First-principles data

Calculations on LaMgMnSnO6 (Pc) with r²SCAN+U and HSE06 yield an elastic constant (C11) of 273 GPa, an elastic constant (C12) of 129 GPa, an elastic constant (C13) of 106 GPa, an elastic constant (C22) of 282 GPa, an elastic constant (C23) of 93.8 GPa and an elastic constant (C33) of 167 GPa.
With r²SCAN+U and HSE06, we obtain for CsVO(PO4) (P212121) an elastic constant (C11) of 39.5 GPa, an elastic constant (C12) of 17.8 GPa, an elastic constant (C13) of 12.1 GPa, an elastic constant (C22) of 44.7 GPa, an elastic constant (C23) of 32.1 GPa and an elastic constant (C33) of 54.7 GPa.
Calculations on the lanthanum hafnium fluoride LaHfF7 (P21) with r2SCAN yield an elastic constant (C44) of 17.9 GPa, an elastic constant (C55) of 18.0 GPa, an elastic constant (C66) of 62.5 GPa, an elastic constant (C15) of 5.1 GPa, an elastic constant (C25) of 8.4 GPa and an elastic constant (C35) of -6.9 GPa.
Calculations on YFeSbO6 (P312) with r²SCAN+U and PBEsol+U yield an elastic constant (C11) of 273 GPa, an elastic constant (C12) of 133 GPa, an elastic constant (C13) of 100 GPa, an elastic constant (C33) of 187 GPa, an elastic constant (C44) of 75.1 GPa and an elastic constant (C15) of 26.6 GPa.
Calculations on Pr4O4Se3 (Amm2) with r2SCAN yield an elastic constant (C44) of 47.5 GPa, an elastic constant (C55) of 9.3 GPa and an elastic constant (C66) of 49.5 GPa.
With r2SCAN, we obtain for Cu2MgSiSe2S2 (C2) an elastic constant (C44) of 39.3 GPa, an elastic constant (C55) of 25.8 GPa, an elastic constant (C66) of 40.0 GPa, an elastic constant (C15) of -12.8 GPa, an elastic constant (C25) of -1.5 GPa and an elastic constant (C35) of 7.3 GPa.
Calculations on the lanthanum gold antimonide La3Au3Sb4 (I-43d) with r²SCAN+rVV10 and r²SCAN yield an elastic constant (C11) of 136 GPa, an elastic constant (C12) of 55.0 GPa and an elastic constant (C44) of 44.1 GPa.
With PBEsol+U, we obtain for the calcium copper rhodium oxide Ca2CuRh3O8 (Cm) an elastic constant (C44) of 20.5 GPa, an elastic constant (C55) of 13.9 GPa, an elastic constant (C66) of 51.5 GPa, an elastic constant (C15) of -21.7 GPa, an elastic constant (C25) of -5.8 GPa and an elastic constant (C35) of -13.3 GPa.